DFT results

monoclinic Ag3 Au5 Li3 in No. 8; PET-OMAD-S (machine-learned potential); aggregate shear-wave velocity VS: 1.657 km s⁻¹; Debye temperature (elastic): 220.3 K
Hf5ZrCO2 in Cm; DFT (r2SCAN); aggregate shear-wave velocity VS: 2.604 km s⁻¹; Debye temperature (elastic): 346.0 K
monoclinic Ag3 Ca4 Pd1 Zn2 in No. 5; PET-OMat-S (machine-learned potential); aggregate shear-wave velocity VS: 1.852 km s⁻¹; Debye temperature (elastic): 215.3 K
triclinic ordered LaAl0.25Ga0.75O3 in No. 2; hybrid DFT (HSE06); aggregate shear-wave velocity VS: 3.676 km s⁻¹; Debye temperature (elastic): 539.2 K
monoclinic ordered La2Te2.75S0.25 in No. 5; PET-OMat-S+D3(BJ) (machine-learned potential); aggregate shear-wave velocity VS: 1.621 km s⁻¹; Debye temperature (elastic): 159.2 K
La2IrRhAu in Pm; DFT-PBEsol; aggregate shear-wave velocity VS: 1.432 km s⁻¹; Debye temperature (elastic): 170.7 K
monoclinic ordered Sr0.5Ca0.5LaAgTe3 in No. 6; PET-OMat-S+D3(BJ) (machine-learned potential); aggregate shear-wave velocity VS: 1.824 km s⁻¹; Debye temperature (elastic): 192.2 K
Ca8Cu3Ni in Pm; PET-OMat-S (machine-learned potential); aggregate shear-wave velocity VS: 2.123 km s⁻¹; Debye temperature (elastic): 228.0 K